DFT results

[DFT-HSE06] zinc-blende ZnS (F-43m), interstitial Ru (remark: a lower state may be missing; a charge may not be stable; this method missed its lab check): lowest stable charge = -1 e
[DFT-HSE06] MgAl2O4 spinel (Fd-3m), Br on O's site (remark: a further charge may be stable; this method missed its lab check): lowest stable charge = 0.00 e
[r²SCAN with HSE06 band edges] cubic O₃Sc₂ (Ia3̄, no. 206), platinum in an interstitial position (Ptᵢ) (remark: a further charge may be stable; a lower state may be missing; the guest may have taken a host atom's site): lowest stable charge = -2 e
[DFT-HSE06] AlGa₃P₄ (P4̄3m, no. 215), aluminum-site barium (Ba_Al), chemically ordered alloy (remark: a further charge may be stable; not checked against measurements): lowest stable charge = -1 e
[DFT-HSE06] paratellurite (TeO₂), Er replacing Te (remark: not checked against measurements): lowest stable charge = -1 e
[r²SCAN with HSE06 band edges] Al₃GaP₄ (P4̄3m, no. 215), aluminum-site palladium (Pd_Al), chemically ordered alloy: lowest stable charge = -2 e
[r²SCAN with HSE06 band edges] AlInP₂ (P4̄m2, no. 115), aluminum-site chromium (Cr_Al) (remark: a charge may not be stable; this method missed its lab check): lowest stable charge = -2 e
[DFT-HSE06] luzonite AlAs₄Ga₃, gallium-site ruthenium (Ru_Ga), chemically ordered alloy (remark: a charge may not be stable): lowest stable charge = -2 e
[DFT-HSE06] A-La₂O₃, zinc in an interstitial position (Znᵢ) (remark: a lower state may be missing; a further charge may be stable; this method missed its lab check): lowest stable charge = -4 e
[r²SCAN with HSE06 band edges] cubic perovskite O₃SrTi, strontium-site niobium (Nb_Sr) (remark: a lower state may be missing; a further charge may be stable): lowest stable charge = 1 e
[r²SCAN+rVV10 with HSE06 band edges] As2Se3 (C2/m), Pd on As's site, on the 4i site with 3 Se neighbours at a mean 2.47 Å (remark: a further charge may be stable; this method missed its lab check): lowest stable charge = -3 e
[r²SCAN with HSE06 band edges] CaF₂ (Fm3̄m, no. 225), gold in an interstitial position (Auᵢ) (remark: a lower state may be missing; the guest may have taken a host atom's site; a further charge may be stable): lowest stable charge = -1 e
[DFT-HSE06] antimonselite (Sb₂Se₃), antimony-site platinum (Pt_Sb), Wyckoff position 4c, coordinated by 6 Se at an average distance of 2.95 Å (remark: a charge may not be stable; a further charge may be stable): lowest stable charge = -3 e
[r²SCAN with HSE06 band edges] ZrO2 (P42/nmc), interstitial Fe (remark: a lower state may be missing; a further charge may be stable; a charge may not be stable): lowest stable charge = -2 e
[DD-RSH-CAM] 1T-HfS₂, hafnium-site vanadium (remark: a charge may not be stable; this method missed its lab check): lowest stable charge = -2 e
[r²SCAN+rVV10 with HSE06 band edges] rhombohedral Sb₂Te₃ (R3̄m, no. 166), antimony-site palladium (Pd_Sb) (remark: a charge may not be stable; a lower state may be missing; a further charge may be stable; this method missed its lab check): lowest stable charge = -3 e
[r²SCAN with HSE06 band edges] S₃SeZn₄ (P4̄3m, no. 215), sulfur-site tin (Sn_S), chemically ordered alloy (remark: a further charge may be stable; a charge may not be stable): lowest stable charge = -2 e
[DFT-HSE06] CdMg₃Te₄ (P4̄3m, no. 215), magnesium-site carbon (C_Mg), chemically ordered alloy (remark: a charge may not be stable): lowest stable charge = -3 e
[r²SCAN with HSE06 band edges] ferroelectric LiTaO3 (R3c), Ni on Ta's site (remark: a further charge may be stable; this method missed its lab check): lowest stable charge = -3 e
[DD-RSH-CAM] rhombohedral GeTe, aluminum in an interstitial position (Alᵢ) (remark: a lower state may be missing; the guest may have taken a host atom's site; this method missed its lab check): lowest stable charge = -1 e